Q: What does r2SCAN give for MgAuF7 in Imma?
A: The energy required to liberate one F2 molecule is 1.11 eV per molecule and the weight fraction released as F2 in the first step is 10.7 %.

Q: What does r2SCAN give for RhBaF7 in P-1?
A: The energy required to liberate one F2 molecule is 0.92 eV per molecule and the weight fraction released as F2 in the first step is 5.1 %.

Q: What does r2SCAN give for AgRb2F6 in I4/mmm?
A: The energy required to liberate one F2 molecule is 1.80 eV per molecule and the weight fraction released as F2 in the first step is 4.8 %.

Q: What does r2SCAN give for BiCaF7 in Cmcm?
A: The energy required to liberate one F2 molecule is 1.48 eV per molecule and the weight fraction released as F2 in the first step is 9.9 %.